Simulation summary

crystal, space group, system, functional, result
AuCsP₂S₇, C2/c, 197Au Mössbauer spectroscopy, r²SCAN+rVV10, Au quadrupole splitting 0.92 mm/s; gold electric field gradient (V_zz) 8.48 ×10²¹ V/m²; η_Q(Au) 0.39
AuBi₂Pd₃Sb₆, R3̄, 197Au Mössbauer spectroscopy, r2SCAN meta-GGA, Au quadrupole splitting -0.14 mm/s